First-principles data

formula  symmetry  system  method  remark  result  observed
calcium lead molybdenum oxide (CaPbMo2O8)  I-4, no. 82  -  DD-RSH-CAM  -  computed E_gap 5.04 eV  -
Ag5Al4 intermetallic  P-1, no. 2  under uniaxial strain of +1.5% in the [001] direction, other dimensions fixed  v2-sregTM  -  near-Fermi-level density of states (DOS, window half-width ≈ 0.2 eV) 0.224 states/eV per atom  -
SnGeSi2N4  I-4, no. 82  -  PBEsol  -  mean atomic volume 12.6 Å3/atom  -
PbHg2S2Se  C2, no. 5  -  HSE06  -  computed smallest direct gap 2.270 eV  -
Ru6Rh4CuNi intermetallic  P3m1, no. 156  -  HSE06  -  near-Fermi-level density of states (DOS, window half-width ≈ 0.4 eV) 0.829 states/eV per atom  -
monoclinic lanthanum niobate  -  sheared by +0.75% between the [100] and [010] axes  r2SCAN+D3(BJ)-ATM+SOC  -  electron effective mass 1.28 m_e  -
lutetium scandium tantalum oxide (LuScTa2O8)  P2, no. 3  -  LAK  doubtful  electron effective mass 1.83 m_e  -
Co3RuNi4Si4  Cm  -  PBEsol  -  spin polarisation near the Fermi level -7.23 %; highest spin moment of any atom 0.240 μ_B; energy relative to the Pm ordering 2.639 meV per atom  -
Ti2PtAl3 intermetallic  R-3m, no. 166  -  PBEsol+SOC  -  near-Fermi-level density of states (DOS, window half-width ≈ 0.2 eV) 0.924 states/eV per atom  -
titanium cobalt sulfide (Ti3CoS6)  R-3, no. 148  -  PBEsol+DMFT  -  largest persistent d-electron local moment in the paramagnet 0.656 μ_B; largest unscreened (instantaneous) d-shell local moment 1.522 μ_B; quasi-particle mass in units of the bare band mass 1.697  -
D03-ordered triiron aluminide  -  -  SCAN+rVV10  -  magnetic moment per atom 1.85 μ_B/atom  saturation moment per atom = 1.3 μB
Ru3CuCo3 intermetallic  R3m, no. 160  -  MACE-MPA-0 (machine-learned potential)  -  Voigt–Reuss–Hill shear modulus 108.1 GPa; E_Hill 280.1 GPa; C11 417.7 GPa; C12 171.1 GPa; C13 129.7 GPa; C33 369.4 GPa  -